First-principles data

At the r2SCAN level, CdPt2Ca2 (Immm, no. 71) shows an energy below which phonons contribute half of the electrical resistivity at 77 K of 9.1 meV.
According to r2SCAN, thulium dihydride (Fm-3m, no. 225) has an energy below which phonons contribute half of the electrical resistivity at 77 K of 15 meV.
At the PBEsol+SOC level, tantalum diboride (I4_1/amd, no. 141) shows an energy below which phonons contribute half of the electrical resistivity at 77 K of 17 meV.
At the PBEsol+SOC level, SnHf (P2_13, no. 198) shows an energy below which phonons contribute half of the electrical resistivity at 77 K of 7.1 meV.
According to r2SCAN, Ga2Ni3Ca (P6/mmm, no. 191) has an energy below which phonons contribute half of the electrical resistivity at 77 K of 12 meV.
At the PBEsol+SOC level, Hg3Y (P6_3/mmc, no. 194) shows an energy below which phonons contribute half of the electrical resistivity at 77 K of 6.0 meV.
According to r2SCAN, Nb2GaC (R3m) has an energy below which phonons contribute half of the electrical resistivity at 77 K of 17 meV.
At the PBEsol+SOC level, B33 NiHf (Cmcm, no. 63) shows an energy below which phonons contribute half of the electrical resistivity at 77 K of 9.6 meV.
According to r2SCAN, Y3Pd20P6 (Fm-3m) has an energy below which phonons contribute half of the electrical resistivity at 77 K of 8.9 meV.
According to r2SCAN, In2NiCa (Cmcm, no. 63) has an energy below which phonons contribute half of the electrical resistivity at 77 K of 11 meV.
At the r2SCAN level, Ni2ZnGe (Fm-3m) shows an energy below which phonons contribute half of the electrical resistivity at 77 K of 8.7 meV.
At the r2SCAN level, Ni2ThH2 (P6/mmm, no. 191) shows an energy below which phonons contribute half of the electrical resistivity at 77 K of 10 meV.
At the r2SCAN level, V2CAs MAX phase shows an energy below which phonons contribute half of the electrical resistivity at 77 K of 25 meV.
At the r2SCAN level, Ni4Ca3Si4 (I-43m, no. 217) shows an energy below which phonons contribute half of the electrical resistivity at 77 K of 19 meV.
According to PBEsol+SOC, CsCl-type TlY (Pm-3m, no. 221) has an energy below which phonons contribute half of the electrical resistivity at 77 K of 6.8 meV.
At the r2SCAN level, LaNi2Al5 (Immm) shows an energy below which phonons contribute half of the electrical resistivity at 77 K of 14 meV.